Calculated properties

- LaNiGaGe in Cmcm: LDA calculated band gap 0.00 eV
- ZnTe:As ([As] = 10^19.25 cm⁻³, growth temperature 1000 °C, anion share 0.35): VASP (PBEsol with hybrid band edges) (remark: in holes, at the solubility limit) log10 of the doping limit per cm³ 19.44
- Pt<sub>2</sub>O<sub>3</sub>F<sub>2</sub> in C2/c: HSE06 calculated band gap 1.21 eV
- Cs2Zn5O6 in F222, (113) surface: r²SCAN+rVV10 (remark: perhaps lowered by a distortion) surface energy 0.52 J/m2
- PbLa<sub>2</sub>S<sub>3</sub>F<sub>2</sub> in P4/nmm: r2SCAN energy of formation -2.74 eV/atom
- In(SeO4)(OH) in P-1: HSE06 calculated band gap 4.70 eV
- Cs2CuI3 in Cmcm: HSE06 calculated band gap 3.79 eV
- MoSe<sub>2</sub>:Nb ([Nb] = 10^20.7 cm⁻³, growth temperature 1100 °C, anion share 0.6): VASP (PBEsol with hybrid band edges) log10 of the holes per cm³ 20.70, log10 of the solubility per cm³ 20.77, supersaturation -0.0432 eV
- BaAg<sub>2</sub>Si<sub>2</sub> in I4/mmm, (112) face: PBE work function 3.55 eV
- YCu2TlP2 in P-3m1: BEEF-vdW energy of formation -0.59 eV/atom
- 1.4 µm of Ga4AsP3, doped to 1e15 cm⁻³: VASP (PBE) breakdown voltage 52.9 V, electrons' ionisation threshold 2.76 eV
- Si: the Si(001) surface with 1 Cl, 1 P, 1 Si and 2 H added, structure 59d593: r2SCAN energy from the start -4.60 eV
- GdIBrCl in C2/m: r²SCAN+rVV10 exfoliation energy 15.4 meV/Å²
- NaCl-type BaS: HSE06 calculated least direct gap 3.28 eV, calculated band gap with spin-orbit coupling 3.09 eV; vs expt.: smallest direct gap 3.94 eV (NaCl type, single crystal, 2 K, direct gap at X point), band gap 3.78 eV (rock salt, indirect)
- BP:Be,O ([Be] = 10^18 cm⁻³, [O] = 10^16 cm⁻³) grown at 1100 °C with anion share 1: VASP (PBEsol with hybrid band edges) log10 of the holes per cm³ 17.79, acceptor level 0.0792 eV, supersaturation 1.28 eV
- TaAlB4 in P6/mmm, (0001) surface: r2SCAN work function 4.92 eV
- hydrogen in rhodium with 2 ppm added platinum under an applied +1.5 GPa at 150 °C: PBE (remark: positive pressure is hydrostatic tension) migration barrier 0.468 eV, trap's binding energy 0.000453 eV
- CaLuAg<sub>2</sub> in Fm-3m: r2SCAN energy of formation -0.25 eV/atom
- PdBe<sub>3</sub>Al<sub>2</sub> in R-3m: r2SCAN net moment 0.00 μB/atom
- BaPdAs in P2<sub>1</sub>3: r2SCAN energy of formation -1.07 eV/atom
- KPaO<sub>3</sub> in Pm-3m, (210) face: r2SCAN surface energy 1.15 J/m2
- crystal of CuGaS<sub>2</sub> with lithium doping of 10^18.5 per cm³, thermally annealed at 375 °C following 675 °C growth at anion share 1 and copper share 1 under hydrogen at 10^−1.5 bar: VASP (PBEsol) (remark: hydrogen from H2 or its compound with the anion, whichever gives it the lower chemical potential) supersaturation -0.637 eV
- CaOs<sub>2</sub>B<sub>2</sub> in Fddd, (111) face: RPBE adsorption energy of whole N2 in RPBE -1.20 eV
- BaCeN2 in P63/mmc: r²SCAN+rVV10 energy of formation -1.34 eV/atom
- ErAl<sub>2</sub>Ge<sub>2</sub> in P-3m1, (01-12) face: RPBE adsorption energy of H by RPBE -0.43 eV
- RbNa<sub>2</sub>Bi in Fm-3m, (111) face: HSE06, with the vacuum from r²SCAN+rVV10 ionisation energy by HSE06 1.96 eV, electron affinity by HSE06 1.46 eV
- Tl3SbTeS2 in P212121: r²SCAN with spin-orbit coupling overall share of the conduction edge's spins on one axis in r2SCAN 100 %, valley splitting of the valence edge in r2SCAN 0.000 meV
- LiBiF<sub>6</sub> in R-3: r²SCAN+rVV10 net moment 0.00 μB/atom
- Cl–Si–Si–CH<sub>3</sub> surface dimer under +1.5% strain: PBE strain and crowding energy 0.07 eV per dimer, ionisation energy 4.75 eV
- Si, doped with 10^20.2 cm⁻³ Ga, grown at 1100 °C: VASP (PBEsol with hybrid band edges) log10 of the holes per cm³ 20.20, acceptor level 0.0431 eV, supersaturation 0.181 eV
- MoS2 with 15% WS2, doped with 10^17.95 cm⁻³ P, grown at 650 °C with anion share 0.67: VASP (PBEsol with hybrid band edges) (remark: an upper limit) log10 of the compensating charge per cm³ 12
- BN: monolayer hexagonal BN with 3 C added and 1 N removed, structure 0f7be6: our DFT code (PBEsol) energy from the start 0.68 eV